Computed values

r2SCAN run on amorphous form of InGaZnO4, Zn atom (neighbours O at 1.96, 1.98, 2.06, 2.16 and 2.27 Å; nearest metal Ga at 2.95 Å; 2.64 Å from the defect) at interstitial H (charge +1; as a hydroxyl; nearest metals Ga at 2.3 Å, Zn at 2.6 Å, In at 2.8 Å, In at 2.9 Å and In at 3.0 Å) (remark: such values missed their lab check; a learned potential made the glass; includes a lasting rearrangement of the glass) finished: nuclear quadrupole coupling constant C_Q of ⁶⁷Zn = -19.7 MHz, asymmetry parameter η of the electric field gradient tensor = 0.74
LAK on r2SCAN geometries run on amorphous indium zinc oxide with an atomic In:Zn ratio of 1:5, Zn atom (bonded to 4 O; 3.64 Å from the defect) at interstitial H (charge +1; as a hydroxyl; nearest metals Zn at 2.4 Å, Zn at 2.5 Å, Zn at 2.5 Å, Zn at 2.6 Å and Zn at 2.7 Å) (remark: such values missed their lab check; a learned potential made the glass; includes a lasting rearrangement of the glass) finished: nuclear quadrupole coupling constant C_Q of ⁶⁷Zn = 25.2 MHz
r2SCAN run on amorphous In-Ga-Zn-O (In:Ga:Zn = 1:1:2), Zn atom (bonded to 3 O; 3.10 Å from the defect) at an O vacancy (charge 0; the missing O was bonded to 1 In and 2 Ga; nearest metals Ga at 1.5 Å, Ga at 1.6 Å, In at 2.3 Å, Zn at 3.1 Å and Ga at 3.4 Å) (remark: such values missed their lab check; a learned potential made the glass) finished: nuclear quadrupole coupling constant C_Q of ⁶⁷Zn = 52.9 MHz, asymmetry parameter η of the electric field gradient tensor = 0.11
HSE06 on r2SCAN geometries run on amorphous In-Ga-Zn-O (In:Ga:Zn = 3:1:2), Zn atom (bonded to 4 O; 3.80 Å from the defect) at interstitial H (charge -1; as a hydroxyl; nearest metals Zn at 2.3 Å, In at 2.4 Å, In at 2.7 Å, In at 2.8 Å and In at 3.0 Å) (remark: such values missed their lab check; a learned potential made the glass; metals trap two of the electrons, and in HSE06 such forms are almost never as stable as charge +1; includes a lasting rearrangement of the glass) finished: nuclear quadrupole coupling constant C_Q of ⁶⁷Zn = 23.4 MHz
r2SCAN run on amorphous indium zinc oxide with an atomic In:Zn ratio of 1:3, Zn atom (bonded to 4 O; 3.70 Å from the defect) at an O vacancy (charge +2; the missing O was bonded to 4 Zn; nearest metals Zn at 2.4 Å, Zn at 2.5 Å, Zn at 2.5 Å, Zn at 2.6 Å and Zn at 2.8 Å) (remark: such values missed their lab check; a learned potential made the glass) finished: nuclear quadrupole coupling constant C_Q of ⁶⁷Zn = 16.4 MHz, asymmetry parameter η of the electric field gradient tensor = 0.20
HSE06 on r2SCAN geometries run on amorphous In-Ga-Zn-O (In:Ga:Zn = 1:3:6), Zn atom (bonded to 4 O; 3.28 Å from the defect) at an O vacancy (charge +2; the missing O was bonded to 2 Ga and 2 Zn; nearest metals Zn at 2.4 Å, Ga at 2.4 Å, Zn at 2.5 Å, Ga at 3.0 Å and Zn at 3.1 Å) (remark: such values missed their lab check; a learned potential made the glass) finished: nuclear quadrupole coupling constant C_Q of ⁶⁷Zn = 25.5 MHz
HSE06 on r2SCAN geometries run on amorphous In-Ga-Zn oxide (In:Ga:Zn = 1:3:2), Zn atom (bonded to 4 O; 3.35 Å from the defect) at an O vacancy holding one H (charge +1; as H on metal; the missing O was bonded to 3 Ga; nearest metals Ga at 1.7 Å, Ga at 1.9 Å, Ga at 2.0 Å, Zn at 3.5 Å and Zn at 3.5 Å) (remark: such values missed their lab check; a learned potential made the glass) finished: nuclear quadrupole coupling constant C_Q of ⁶⁷Zn = 18.7 MHz
HSE06 on r2SCAN geometries run on amorphous In-Ga-Zn oxide (In:Ga:Zn = 2:2:1), Zn atom (bonded to 4 O; 3.74 Å from the defect) at interstitial H (charge -1; as H on metal; nearest metals Zn at 1.6 Å, In at 1.9 Å, In at 3.0 Å, Zn at 3.3 Å and Zn at 3.3 Å) (remark: such values missed their lab check; a learned potential made the glass; usually not the lowest form at this charge; includes a lasting rearrangement of the glass; the sign means little, as η is near 1) finished: nuclear quadrupole coupling constant C_Q of ⁶⁷Zn = -20.6 MHz